DFT results

With the study of adsorption in HSE06+D4 (starting from r2SCAN's structures), we obtain for the (100) face of MgZn₂S₃ (space group Cmc2₁, no. 36) an energy of adsorption of hydrogen from D4-corrected HSE06 of 1.92 eV.
Calculations on the (001) face of TaW₃B₄ (space group Pmm2, no. 25) with the study of adsorption in HSE06+D4 (starting from r2SCAN's structures) yield an energy of adsorption of hydrogen from D4-corrected HSE06 of -0.62 eV.
Calculations on the (0001) surface of BaCu4Ge2 (space group R-3m) with the study of adsorption in HSE06+D4 (starting from r2SCAN's structures) yield an energy of adsorption of hydrogen from D4-corrected HSE06 of -0.38 eV, a CO adsorption energy (HSE06+D4) of -0.74 eV and a difference in adsorption energies (H minus CO) at the HSE06-D4 level of 0.36 eV.
Calculations on the (101) surface of ZrIn2Ga (space group I4/mmm) with the study of adsorption in HSE06+D4 (starting from r2SCAN's structures) yield an energy of adsorption of hydrogen from D4-corrected HSE06 of -0.17 eV.